Simulation summary

DD-RSH-CAM run on rutile SnO2, Mn at an interstitial site (Mn_i) (remark: a lower state may be missing; this method missed its lab check on levels) finished: PL band width W(300 K) for hole capture by the +2 state = 0.79 eV
rev-vdW-DF2 run on C2H4 adsorbate on Al-terminated γ-TiAl (110) finished: nearest surface Al distance from adsorbate C = 2.10 angstrom, nearest surface Ti distance from adsorbate C = 2.37 angstrom, nearest surface Ti distance from adsorbate H = 2.09 angstrom, r_max(C–H), adsorbate-internal bonds = 1.14 angstrom, intramolecular C–C bond length of the adsorbed species = 1.50 angstrom
r2SCAN meta-GGA run on wurtzite BeO, B dopant on a Be site (B_Be), ground-state configuration in each charge state (remark: not checked against measurements) finished: (-1/-3) defect level above the top of the valence band = 7.62 eV, pressure coefficient of ε(-1/-3) − EV = 47 meV/GPa, pressure coefficient of the (-1/-3) transition level relative to the conduction band, as depth below the CBM = 3 meV/GPa
HSE06-D3//r2SCAN+rVV10 run on BF3 on 4H-polytype SiC(0001) whose top Si atoms each carry one H, associative (non-dissociative) adsorption at 1.02 nm⁻² (remark: not checked against measurements) finished: E_slab+ads − E_slab − E_ads,free = -0.18 eV
r2SCAN+rVV10//rev-vdW-DF2 run on solid Ti(mmp)2(OtBu)2, molecular crystal, space group P212121, 4 formula units per primitive cell, hypothetical packing copied from the Hf analogue, an ordered model of a disordered crystal (remark: the same calculation in rev-vdW-DF2 missed its lab check on differences between like compounds) finished: electronic energy change on sublimation (no vibrational terms) = 125.5 kJ/mol, ΔH_subl at 298 K (est., static energy less 2RT) = 120.5 kJ/mol
HSE06 on r2SCAN geometries run on a-InZnO (In:Zn = 1:1), Zn atom (bonded to 5 O at 2.04 to 2.15 Å), undefected host, quenched structure no. 3 (remark: such values missed their lab check; a learned potential made the glass) finished: ⁶⁷Zn C_Q = 14.9 MHz
transition-state theory on HSE06-D3(BJ)//r2SCAN+rVV10 run on SiO2(101) (α-cristobalite) with a trimethylsilyl (TMS) coverage of 2.4 nm⁻², bound through O, and an OH coverage of 2.4 nm⁻², etch step (*O)Si(CH3)3 + HCl(g) + H2O(g) → (*O)SiCl(CH3)2 + CH4(g) + H2O(g) (HCl replacing CH3, with H2O as the proton's relay), lateral cell area of 1.63 nm² (remark: r2SCAN+rVV10 missed its lab check on barriers; a higher saddle may lie on the way) finished: log10 k (k in s⁻¹) at 25 °C, starting from the adsorbed state = -27.6, log10 k (k in s⁻¹) at 250 °C, starting from the adsorbed state = -10.3, log10 k (k in s⁻¹) at 600 °C, starting from the adsorbed state = -1.2
r2SCAN + Boltzmann transport with a constant relaxation time run on CaBe2Ge2-type Ir2YSi2, at the r2SCAN equilibrium geometry (remark: this method missed its lab check on Hall coefficients for a constant mean free path; so anisotropic that a polycrystal's value can lie far from the mean) finished: ordinary low-field Hall coefficient RH for B ∥ a at 295 K (negative for electrons) = 5.57 ×10⁻¹⁰ m³/C, initial slope dρ_H/dB of the ordinary Hall resistivity at 295 K for B ∥ c (negative if electron-like) = -1.17 ×10⁻¹⁰ m³/C, 295 K ordinary Hall coeff. (low field, avg. over directions, − for electrons, + for holes) = 3.32 ×10⁻¹⁰ m³/C
HSE06 hybrid DFT run on chlorine interstitial (Cl_i) in amorphous InGaZnO4, site where the -1 charge state is a chloride anion, Cl coordinated to one Zn at 2.42 Å and two In at 2.95 and 2.96 Å, EF at the conduction band edge, with respect to 1/2 Cl2 (remark: a learned potential made the glass; not checked against measurements; one site in one model) finished: energy required to form the defect in charge state -1 = -0.18 eV
r2SCAN with semicore states run on a-InGaZnO (In:Ga:Zn = 2:1:3), O atom (bonded to 1 In and 3 Zn at 1.92 to 2.27 Å), undefected host, quenched structure no. 1 (remark: such values missed their lab check; a learned potential made the glass) finished: ¹⁷O C_Q = -1.57 MHz
r2SCAN+rVV10 run on hydrogen-free a-SiOC containing 9 at.% carbon (Si42C10O64 cell), one Xe atom, most stable site in a single supercell, center 3.55 Å from the nearest unperturbed host atom, shortest guest–host distance d(Xe–O) = 3.56 Å (remark: not checked against measurements; the glass is a bond-switching model) finished: E_sol (vs. free gas, < 0 if bound) = -0.42 eV, zero-point energy correction to the solution energy = 0.00 eV
r2SCAN meta-GGA run on OsAl (space group Pm-3m), N trapped at a vacancy of Os, N next to 2 Al and 3 Os finished: lowest of the three local vibrational mode energies of N (host atoms fixed) = 57 meV, N vibrational energy ħω (middle of three modes, frozen host lattice) = 67 meV, highest of the three localised-mode energies of nitrogen (frozen host) = 101 meV
CCSD(T)//PBE0-D3(BJ) run on gas-phase reaction Pb(OH)2 → Pb(OH) + OH (remark: not checked against measurements) finished: BDE at 298 K = 329.8 kJ/mol
B2GP-PLYP-D3(BJ)//ωB97X-D3(BJ) run on reaction Nb(SH)(g) + e⁻ → Nb⁺(g) + SH(g) + 2e⁻ (remark: not checked against measurements; an atom's spin-orbit lowering may be too small) finished: Eth (thermochemical, 0 K) = 10.30 eV
r2SCAN meta-GGA run on titanium aluminum carbide Ti2AlC (space group P63/mmc, No. 194), B bound to the Al vacancy, B coordination: 4 Al + 4 Ti finished: QTAIM atomic charge q(B) = -1.70 e, QTAIM atomic basin volume of B = 21.6 Å^3
PBE0-D3(BJ)//ωB97X-D3(BJ) run on gas-phase ion-pair formation e⁻ + NiCpH → NiCp⁺ + H⁻ + e⁻ (remark: not checked against measurements) finished: Eth (thermochemical, 0 K) = 8.99 eV
ωB97M-V//ωB97X-D3(BJ) run on gaseous SnCl2(OAc), name: (acetato)dichlorotin (remark: not checked against measurements) finished: adiabatic IP = 7.60 eV
PBE0-D3(BJ)//ωB97X-D3(BJ) run on Si(NH2) + F⁻ channel of DEA to gaseous SiF(NH2) (remark: not checked against measurements) finished: Eth (thermochemical, 0 K) = 2.89 eV
r2SCAN meta-GGA run on wz-AlN with Hf and compensating vacancies on 6.25% and 2.08% of the cation lattice sites, respectively, (0001) monodomain film, in-plane biaxial strain +2%, a single quasi-random Al44Hf3N48 configuration (remark: the same calculation in r2SCAN+rVV10 missed its lab check) finished: d33,f (clamped film, out-of-plane) = 7.98 pm/V
LAK + Boltzmann transport with a constant mean free path run on MoSn2 intermetallic (space group P6222, No. 180), at the r2SCAN equilibrium geometry (remark: not checked against measurements) finished: transverse ordinary magnetoresistance Δρ/ρ0 (three-axis mean, B × mean free path = 100 T·nm) = 2.4 %, transverse ordinary magnetoresistance Δρ/ρ0 (three-axis mean, B × mean free path = 1000 T·nm) = 75 %, three-axis-averaged longitudinal orbital magnetoresistance at Bλ = 100 T·nm = 0.98 %, three-axis-averaged longitudinal orbital magnetoresistance at Bλ = 1000 T·nm = 20 %
r2SCAN meta-GGA run on a-InZnO (In:Zn = 1:3), Zn atom (bonded to 4 O; 3.69 Å from the defect) at an O vacancy holding one H (charge +1; as H on metal; the missing O was bonded to 1 In and 3 Zn; nearest metals In at 1.9 Å, Zn at 2.0 Å, Zn at 2.0 Å, Zn at 2.3 Å and Zn at 3.4 Å) (remark: not checked against measurements; a learned potential made the glass; includes a lasting rearrangement of the glass; without the cell's charged background, about 0.2 eV higher per unit of positive charge; with the core hole its sign may differ) finished: Zn 1s binding energy shift without final-state effects, relative to the Zn average in the defect-free film = 0.22 eV, initial-state Zn 1s core-level binding energy shift relative to the same atom in the defect-free structure = -0.32 eV
r2SCAN+rVV10 run on bare W(110) surface, reaction [S]* + SiH3(NiPr2) → NiPr2* + [S]SiH3 (SiH3(NiPr2) = (diisopropylamino)silane) at a full inhibitor layer of butanethiol (bound by BuSH → C4H9* + S* + ½ H2; 2.7 per nm²), lateral cell area: 1.48 nm² (remark: not checked against measurements; from a constrained structure, not a true saddle) finished: apparent activation energy relative to the separated reactants = 3.14 eV, barrier height measured from the adsorbed state = 4.55 eV
ωB97M-V/C-PCM//B3LYP-D4 run on splitting by HF, with water as the solvent, of the Si–O bond in the SiH2(SiH3)-OH cluster used to model silicon, explicit solvation by 3 further H2O, 1 mol dm⁻³ etchant, by an associative mechanism (remark: this method missed its lab check; in ωB97M-V/SMD it lies below a neighboring minimum, so is no barrier from that side) finished: Gibbs free energy of the first transition state (Si-F bond formation and 2 H transfers) relative to the separated reactants at 25 °C = 63.0 kJ/mol, relative Gibbs energy of TS2 (2 H transfers, 25 °C, separated reactants = 0) = 61.3 kJ/mol
HSE06 hybrid DFT run on monoclinic HfO2, Al dopant on a Hf site (Al_Hf) (remark: not checked against measurements) finished: maximum stable charge state = 1 e, q_min (lowest stable charge state) = -1 e